We ran the study of doping limits (r²SCAN+rVV10, against HSE06's band edges) on cadmium diphosphide (CdP$_{2}$) [Pna2$_{1}$] and found that its p-type doping limit relative to the valence band maximum is -0.30 eV and its n-type doping limit (E$_{CBM}$ − E$_{F}$) is -0.05 eV.